First-principles data

crystal & symmetry & system & theory & lowest optical phonon at the zone centre (negative if imaginary) [cm⁻¹] \\
\hline
Ba1 Ga1 Pt1 Sr1 & R3m & at 2 GPa & HSE06 hybrid DFT & 54.65 \\